Simulation summary

trigonal Fe2TiBa3O9 [P-3m1, no. 164], neutral lithium interstitial, pure-element reservoirs, 30-atom supercell by SCAN+rVV10 (remark: doubtful: it includes the strain energy of another functional's geometry) -> defect formation energy -1.28 eV
monoclinic ZrSnGe2O7 [C2, no. 5], neutral vacant oxygen site (site 3 of 4), pure-element reservoirs, 33-atom supercell by r²SCAN -> defect formation energy 3.91 eV
NaPdPS4 [Fmmm], neutral S vacancy, 28-atom cell, from the pure elements by PBEsol -> defect formation energy 1.65 eV
trigonal Zr3SSe4Te [P3m1, no. 156], neutral tellurium-on-selenium antisite (site 3 of 4), pure-element reservoirs, 36-atom supercell by r2SCAN+D3(BJ) -> defect formation energy 0.84 eV
triclinic Ni3Si4 [P-1, no. 2], neutral vacant silicon site (6-fold site), Ni-rich case, periodic cell with 35 atoms by SevenNet-l3i5 (machine-learned potential) -> defect formation energy 0.88 eV
Pb4Sn2Se5Te [P3m1], neutral Se-on-Sn antisite (site 2 of 2), 36-atom cell, from the pure elements by LDA (remark: doubtful: it includes the strain energy of another functional's geometry) -> defect formation energy 1.60 eV
orthorhombic TiSc3N4 [Cmmm, no. 65], neutral titanium-on-scandium antisite (site 1 of 2), pure-element reservoirs, 32-atom supercell by MACE-MPA-0 (machine-learned potential) -> defect formation energy 0.63 eV
tetragonal OsYRa2O6 [I4/mmm, no. 139], neutral yttrium-on-osmium antisite, pure-element reservoirs, 40-atom supercell by PBEsol (remark: not the ground state) -> defect formation energy -3.73 eV
Zr5Pb3P [P63/mcm], neutral Zr vacancy (8-fold site), 36-atom cell, from the pure elements by r2SCAN+SOC (remark: doubtful: it includes the strain energy of another functional's geometry) -> defect formation energy 1.95 eV
Mg2CdZn4O7 [R3m], neutral O vacancy (site 2 of 7), 42-atom cell, from the pure elements by r²SCAN -> defect formation energy 4.19 eV
rhombohedral palladium(II) hexafluoropalladate(IV) (PdF3) [R-3c, no. 167], neutral vacant fluorine site, Pd-rich case, periodic cell with 32 atoms by LDA (remark: doubtful: it includes the strain energy of another functional's geometry) -> defect formation energy 1.03 eV
monoclinic SnGe5 [Cm, no. 8], neutral vacant tin site (site 1 of 2), Ge-rich case, periodic cell with 36 atoms by SevenNet-l3i5 (machine-learned potential) -> defect formation energy 1.52 eV